Task: estimate the SCAN result for cubic Ge [#206].
Answer: DOS within ~0.4 eV of EF 0.174 states/eV per atom

Task: estimate the PBEsol+U result for BaSrMoO4 [I4mm].
Answer: DOS within ~0.4 eV of EF 0.379 states/eV per atom

Q: What does r2SCAN+SOC give for ZrTi3Si8 [Amm2]?
A: The DOS within ~0.4 eV of EF is 0.265 states/eV per atom.

Q: What does r2SCAN+rVV10 give for a neutral O(i) center in hexagonal TaMoS2Te2 [#187] (24-atom cell) (remark: doubtful)?
A: The DOS within ~0.4 eV of EF is 0.293 states/eV per atom.

Task: estimate the BLYP result for monoclinic Ti3Nb2Ru5 [#10].
Answer: DOS within ~0.4 eV of EF 0.739 states/eV per atom

Task: estimate the DFT-PBEsol result for a neutral Li(i) center in rhombohedral Li [#166] (under +2% of biaxial strain in the (111) plane, 36-atom cell).
Answer: DOS within ~0.4 eV of EF 0.468 states/eV per atom

Q: What does revPBE+D3(BJ) give for B2NAs [P1]?
A: The DOS within ~0.4 eV of EF is 0.165 states/eV per atom.

Q: What does DFT-PBEsol give for a sheet of Nb2CS2?
A: The DOS within ~0.4 eV of EF is 0.269 states/eV per atom.

Task: estimate the DFT (LDA) result for rhombohedral InGaAsSb [#160].
Answer: DOS within ~0.4 eV of EF 0.131 states/eV per atom

Task: estimate the DFT (LDA) result for a neutral H(i) center in tetragonal ZrN [#139] (under -0.75% of biaxial strain in the (001) plane, 32-atom cell).
Answer: DOS within ~0.4 eV of EF 0.303 states/eV per atom

Task: estimate the DFT (LDA) result for a neutral V(Sc) center (site 2 of 3) in hexagonal MgSc7 [#187] (24-atom cell).
Answer: DOS within ~0.4 eV of EF 1.631 states/eV per atom

Q: What does WC give for C15 CaAl2 [Fd-3m]?
A: The DOS within ~0.4 eV of EF is 0.523 states/eV per atom.

Q: What does DFT (LDA) give for a neutral Al(Mg) center (next to 4 Al, 2 In and 6 Mg) in monoclinic ordered MgAl0.5In0.5 [#10] (32-atom cell)?
A: The DOS within ~0.4 eV of EF is 0.397 states/eV per atom.

Task: estimate the r2SCAN+rVV10 result for a neutral V(La) center in tetragonal MgLa2Ni2 [#127] (30-atom cell).
Answer: DOS within ~0.4 eV of EF 0.690 states/eV per atom

Task: estimate the DFT-r2SCAN result for an As(Ge) center (next to 1 Ge and 3 Sn) in rhombohedral ordered Sn0.25Ge0.75 [#160] (1 in 21) (remark: doubtful).
Answer: DOS within ~0.4 eV of EF 0.130 states/eV per atom

Q: What does rev-vdW-DF2 give for a neutral V(Te) center (next to 1 Mo and 2 Ti) in orthorhombic WTiMo2Te8 [#25] (24-atom cell)?
A: The DOS within ~0.4 eV of EF is 0.265 states/eV per atom.

Q: What does optB88-vdW give for a neutral V(Nb) center in trigonal Hf2NbCN2 [#156] (24-atom cell)?
A: The DOS within ~0.4 eV of EF is 0.185 states/eV per atom.

Task: estimate the DFT (LDA) result for a neutral C(i) center in monoclinic NiAl7 [#12] (32-atom cell).
Answer: DOS within ~0.4 eV of EF 0.353 states/eV per atom

Q: What does DFT-PBEsol give for tetragonal W2AuAl5 [#123]?
A: The DOS within ~0.4 eV of EF is 0.303 states/eV per atom.

Q: What does LAK give for a Sb(S) center (site 4 of 8) in trigonal TaWMo2S8 [#156] (4.17% Sb) (remark: doubtful: the average over energy may be far from the value at the Fermi level itself, and can even change the other way)?
A: The DOS within ~0.4 eV of EF is 0.182 states/eV per atom.

Task: estimate the DFT-PBEsol result for a neutral V(O) center (site 2 of 2) in honeycomb Na2IrO3 (36-atom cell).
Answer: DOS within ~0.4 eV of EF 0.499 states/eV per atom, spin polarisation in the vicinity of the Fermi level -21.52 %, total magnetization of the cell 3.984 μ_B and largest on-site spin moment 0.357 μ_B

Task: estimate the LAK result for monoclinic CoPd3Ge2Si2 [#6].
Answer: DOS within ~0.4 eV of EF 0.286 states/eV per atom

Task: estimate the DFT-PBEsol result for Au substituting for Rh in YRh2Si2 [I4/mmm] (1 in 10).
Answer: DOS within ~0.4 eV of EF 0.461 states/eV per atom

Task: estimate the optB88-vdW result for tetragonal SrPd2Ge2 [#139].
Answer: DOS within ~0.4 eV of EF 0.548 states/eV per atom